Simulation summary

Compound, Space group, System, Theory, Remark, ΔE relative to the Fm3̄m configuration [meV per atom]
tetragonal Ni₂ZrMg, #123, "P4/mmm chemical order, 67% hetero-pairs", RPA@r2SCAN, -, 77.22
tetragonal SnTiBa₂O₆, #123, "P4/mmm chemical order, 33% hetero-pairs", DFT-HSE06, -, 11.46
HfCo2Sn, Pm-3m, -, WC, doubtful: it includes the strain energy of another functional's geometry, 141.8
tetragonal AgRh₂Ge, #123, "P4/mmm chemical order, 67% hetero-pairs", SCAN+rVV10, doubtful: it includes the strain energy of another functional's geometry, 79.70